Simulation summary

formula & case & theory & remark & result \\
\hline
reaction MoCp(CO)2(NO)* → MoCp(CO)(NO)* + CO* on Mo(321) precovered with 10.8 H per nm² & simulation cell of 1.67 nm² in the surface plane & RPBE//rev-vdW-DF2 & - & E_TS − E(gas-phase reactant) -0.98 eV; ΔE_TS relative to the clean surface (gas-phase reference for both) 1.82 eV \\
adsorbed N₂H₄ → adsorbed NH₂NH + adsorbed H on Ru(10-15) bearing 2.4 Me-amd ligands per nm² & 1.69 nm² cell, Me-amd: N,N'-dimethylacetamidinate & rev-vdW-DF2 & this method missed its lab check on clean surfaces' barriers; the barrier may be too high, as the path starts above the reactants' lowest state; any barrier to entering the layer is left out & E_TS − E(gas-phase reactant) -0.64 eV \\
reaction CH₃CH₂OH* → CH₃CH₂O* + H* on Ir(111) precovered with 1.9 hfac per nm² & 1.61 nm² cell, hfac: hexafluoroacetylacetonate & optB88-vdW//rev-vdW-DF2 & the same calculation in rev-vdW-DF2 missed its lab check on clean surfaces' barriers; any barrier to entering the layer is left out & E_TS − E(gas-phase reactant) -0.16 eV \\